- AuCu<sub>2</sub>Zn (I4/mmm, No. 139): PET-OMAD-S (machine-learned potential) single-crystal elastic constant C44 49.37 GPa, Hill-averaged Poisson ratio 0.379, longitudinal acoustic velocity (polycrystalline average) 3.944 km s⁻¹, S-wave velocity of the polycrystalline material 1.739 km s⁻¹, Debye temperature (elastic) 246.7 K
- PdNi<sub>2</sub>Ga (P4/mmm, No. 123): MACE-MPA-0 (machine-learned potential) single-crystal elastic constant C44 93.93 GPa, Hill-averaged Poisson ratio 0.313, longitudinal acoustic velocity (polycrystalline average) 5.184 km s⁻¹, S-wave velocity of the polycrystalline material 2.706 km s⁻¹, Debye temperature (elastic) 385.9 K
- ScRhH<sub>6</sub> (R-3m, No. 166): PET-OMAD-S (machine-learned potential) single-crystal elastic constant C44 32.12 GPa, Hill-averaged Poisson ratio 0.214, longitudinal acoustic velocity (polycrystalline average) 6.154 km s⁻¹, S-wave velocity of the polycrystalline material 3.714 km s⁻¹, Debye temperature (elastic) 635.5 K
- Sr<sub>3</sub>Lu<sub>4</sub>O<sub>9</sub> (R3, No. 146): SevenNet-0 (machine-learned potential) single-crystal elastic constant C44 40.53 GPa, Hill-averaged Poisson ratio 0.302, longitudinal acoustic velocity (polycrystalline average) 5.024 km s⁻¹, S-wave velocity of the polycrystalline material 2.675 km s⁻¹, Debye temperature (elastic) 356.9 K
- Sr<sub>2</sub>CdI<sub>6</sub> (P-31m, No. 162): rVV10 single-crystal elastic constant C44 5.18 GPa, highest Γ-point phonon frequency of the simulation cell 138.2 cm⁻¹, Hill-averaged Poisson ratio 0.310
- Mn<sub>2</sub>AlSi (I4mm, No. 107): PET-OMat-S (machine-learned potential) single-crystal elastic constant C44 61.08 GPa, Hill-averaged Poisson ratio 0.269, longitudinal acoustic velocity (polycrystalline average) 7.157 km s⁻¹, S-wave velocity of the polycrystalline material 4.026 km s⁻¹, Debye temperature (elastic) 567.4 K
- HfIrCuAl (F-43m, No. 216): PBEsol single-crystal elastic constant C44 61.84 GPa, orientationally averaged unscreened plasma frequency 4.487 eV, product of resistivity and electron mean free path, averaged over directions 11.25 10⁻¹⁶ Ω m², Hill-averaged Poisson ratio 0.398, longitudinal acoustic velocity (polycrystalline average) 4.369 km s⁻¹, S-wave velocity of the polycrystalline material 1.796 km s⁻¹
- Al<sub>3</sub>B<sub>2</sub>NAs<sub>4</sub> (R3m, No. 160): MACE-MPA-0 (machine-learned potential) single-crystal elastic constant C44 35.72 GPa, Hill-averaged Poisson ratio 0.314, hardness (Vickers, empirical estimate) 5.234 GPa, longitudinal acoustic velocity (polycrystalline average) 5.558 km s⁻¹, S-wave velocity of the polycrystalline material 2.895 km s⁻¹, Debye temperature (elastic) 377.2 K
- SrAuCuGe<sub>2</sub> (I-4m2, No. 119): PET-OMAD-S (machine-learned potential) single-crystal elastic constant C44 7.25 GPa, Hill-averaged Poisson ratio 0.384, longitudinal acoustic velocity (polycrystalline average) 3.466 km s⁻¹, S-wave velocity of the polycrystalline material 1.505 km s⁻¹, Debye temperature (elastic) 188.1 K
- SrLaZn<sub>3</sub>In (P3m1, No. 156): MACE-MPA-0 (machine-learned potential) single-crystal elastic constant C44 21.87 GPa, Hill-averaged Poisson ratio 0.225, longitudinal acoustic velocity (polycrystalline average) 3.452 km s⁻¹, S-wave velocity of the polycrystalline material 2.057 km s⁻¹, Debye temperature (elastic) 229.0 K
- ScAuS<sub>2</sub> (R-3m, No. 166): PET-MAD-S 1.6 (machine-learned potential) single-crystal elastic constant C44 4.08 GPa, Hill-averaged Poisson ratio 0.382
- NbW<sub>4</sub> (I4/m, No. 87): MACE-MPA-0 (machine-learned potential) single-crystal elastic constant C44 109.3 GPa, Hill-averaged Poisson ratio 0.326, longitudinal acoustic velocity (polycrystalline average) 5.492 km s⁻¹, S-wave velocity of the polycrystalline material 2.788 km s⁻¹, Debye temperature (elastic) 365.9 K
- AlMoPt<sub>6</sub> (P4/mmm, No. 123): PET-OMAD-S (machine-learned potential) single-crystal elastic constant C44 108.0 GPa, Hill-averaged Poisson ratio 0.333, longitudinal acoustic velocity (polycrystalline average) 4.559 km s⁻¹, S-wave velocity of the polycrystalline material 2.281 km s⁻¹, Debye temperature (elastic) 310.5 K
- ordered Sr<sub>0.5</sub>Ca<sub>0.5</sub>LiP (P-3m1, No. 164): PET-MAD-S 1.6 (machine-learned potential) single-crystal elastic constant C44 41.36 GPa, Hill-averaged Poisson ratio 0.174, longitudinal acoustic velocity (polycrystalline average) 6.096 km s⁻¹, S-wave velocity of the polycrystalline material 3.831 km s⁻¹, Debye temperature (elastic) 457.7 K
- ordered Hg<sub>0.4</sub>Zn<sub>0.6</sub>S<sub>0.8</sub>Se<sub>0.2</sub> (R3m, No. 160): PET-OMAD-S (machine-learned potential) single-crystal elastic constant C44 20.12 GPa, Hill-averaged Poisson ratio 0.340, longitudinal acoustic velocity (polycrystalline average) 3.977 km s⁻¹, S-wave velocity of the polycrystalline material 1.957 km s⁻¹, Debye temperature (elastic) 232.9 K
- Ba<sub>2</sub>NiSeO<sub>6</sub> (Fm-3m, No. 225): PBEsol (remark: not the ground state) single-crystal elastic constant C44 99.15 GPa, maximum site-projected spin moment 1.485 μB, Hill-averaged Poisson ratio 0.297, longitudinal acoustic velocity (polycrystalline average) 5.732 km s⁻¹, S-wave velocity of the polycrystalline material 3.082 km s⁻¹, Debye temperature (elastic) 443.6 K
- MgPtPdAl (F-43m, No. 216): HSE06 single-crystal elastic constant C44 75.59 GPa, Hill-averaged Poisson ratio 0.395
- Mg<sub>2</sub>BiS (R-3m, No. 166): SevenNet-l3i5 (machine-learned potential) single-crystal elastic constant C44 13.49 GPa, Hill-averaged Poisson ratio 0.350, longitudinal acoustic velocity (polycrystalline average) 3.808 km s⁻¹, S-wave velocity of the polycrystalline material 1.829 km s⁻¹, Debye temperature (elastic) 216.1 K
- Al<sub>2</sub>NP (P3m1, No. 156): MACE-MPA-0 (machine-learned potential) single-crystal elastic constant C44 47.73 GPa, Hill-averaged Poisson ratio 0.319, hardness (Vickers, empirical estimate) 7.225 GPa, longitudinal acoustic velocity (polycrystalline average) 8.170 km s⁻¹, S-wave velocity of the polycrystalline material 4.212 km s⁻¹, Debye temperature (elastic) 566.5 K
- LaIr<sub>3</sub>Pt<sub>2</sub> (P6/mmm, No. 191): MACE-MPA-0 (machine-learned potential) single-crystal elastic constant C44 91.75 GPa, Hill-averaged Poisson ratio 0.315, longitudinal acoustic velocity (polycrystalline average) 4.447 km s⁻¹, S-wave velocity of the polycrystalline material 2.313 km s⁻¹, Debye temperature (elastic) 291.0 K
- ZnSiS3 (R-3): SevenNet-l3i5 (machine-learned potential) single-crystal elastic constant C44 1.62 GPa, Hill-averaged Poisson ratio 0.301
- Na<sub>2</sub>CrSnI<sub>6</sub> (R3, No. 146): MACE-MPA-0 (machine-learned potential) single-crystal elastic constant C44 9.59 GPa, Hill-averaged Poisson ratio 0.310, longitudinal acoustic velocity (polycrystalline average) 2.572 km s⁻¹, S-wave velocity of the polycrystalline material 1.349 km s⁻¹, Debye temperature (elastic) 133.9 K
- CaScTaCu<sub>2</sub> (I-4m2, No. 119): PBEsol single-crystal elastic constant C44 29.61 GPa, Hill-averaged Poisson ratio 0.391, longitudinal acoustic velocity (polycrystalline average) 4.044 km s⁻¹, S-wave velocity of the polycrystalline material 1.711 km s⁻¹, Debye temperature (elastic) 213.5 K
- Fe3Sn2Pb (P-6m2): MACE-MPA-0 (machine-learned potential) single-crystal elastic constant C44 38.33 GPa, Hill-averaged Poisson ratio 0.290, longitudinal acoustic velocity (polycrystalline average) 4.064 km s⁻¹, S-wave velocity of the polycrystalline material 2.209 km s⁻¹, Debye temperature (elastic) 275.9 K
- barium tetrafluorostannate (#123): SevenNet-l3i5 (machine-learned potential) single-crystal elastic constant C44 14.48 GPa, Hill-averaged Poisson ratio 0.348, longitudinal acoustic velocity (polycrystalline average) 4.218 km s⁻¹, S-wave velocity of the polycrystalline material 2.038 km s⁻¹, Debye temperature (elastic) 257.1 K
- Fr2PIBr4 (I4mm): PBE0 single-crystal elastic constant C44 5.21 GPa, highest Γ-point phonon frequency of the simulation cell 346.8 cm⁻¹, energy of mixing ΔE<sub>mix</sub> (reference states: Fr<sub>2</sub>PBr<sub>5</sub> and Fr<sub>2</sub>PI<sub>5</sub>, both in space group I4mm) 7.957 meV/atom, Hill-averaged Poisson ratio 0.266, longitudinal acoustic velocity (polycrystalline average) 1.798 km s⁻¹, S-wave velocity of the polycrystalline material 1.016 km s⁻¹
- Y<sub>2</sub>Sc<sub>2</sub>AlN<sub>5</sub> (R3m, No. 160): PET-OMAD-S+D3(BJ) (machine-learned potential) single-crystal elastic constant C44 138.9 GPa, Hill-averaged Poisson ratio 0.218, longitudinal acoustic velocity (polycrystalline average) 8.466 km s⁻¹, S-wave velocity of the polycrystalline material 5.082 km s⁻¹, Debye temperature (elastic) 741.0 K
- BaMg<sub>2</sub>As<sub>2</sub>O<sub>8</sub> (R-3, No. 148): PET-OMat-S+D3(BJ) (machine-learned potential) single-crystal elastic constant C44 43.44 GPa, Hill-averaged Poisson ratio 0.228, longitudinal acoustic velocity (polycrystalline average) 5.327 km s⁻¹, S-wave velocity of the polycrystalline material 3.162 km s⁻¹, Debye temperature (elastic) 441.9 K
- InAl5P3Sb3 (P3m1): PBEsol single-crystal elastic constant C44 27.15 GPa, Hill-averaged Poisson ratio 0.287, hardness (Vickers, empirical estimate) 4.556 GPa, longitudinal acoustic velocity (polycrystalline average) 5.110 km s⁻¹, S-wave velocity of the polycrystalline material 2.792 km s⁻¹, Debye temperature (elastic) 315.7 K
- Ba<sub>2</sub>PdCu (R3m, No. 160): MACE-MPA-0 (machine-learned potential) single-crystal elastic constant C44 2.97 GPa, Hill-averaged Poisson ratio 0.285, longitudinal acoustic velocity (polycrystalline average) 2.081 km s⁻¹, S-wave velocity of the polycrystalline material 1.140 km s⁻¹, Debye temperature (elastic) 111.8 K
- TiSi<sub>2</sub>C<sub>3</sub> (P6<sub>3</sub>mc, No. 186): PET-MAD-S 1.6+D3(BJ) (machine-learned potential) single-crystal elastic constant C44 77.27 GPa, Hill-averaged Poisson ratio 0.246, longitudinal acoustic velocity (polycrystalline average) 10.16 km s⁻¹, S-wave velocity of the polycrystalline material 5.893 km s⁻¹, Debye temperature (elastic) 873.0 K
- TaNb3TiN5 (P3m1): PET-OMat-S (machine-learned potential) single-crystal elastic constant C44 178.9 GPa, Hill-averaged Poisson ratio 0.228, longitudinal acoustic velocity (polycrystalline average) 8.069 km s⁻¹, S-wave velocity of the polycrystalline material 4.791 km s⁻¹, Debye temperature (elastic) 713.8 K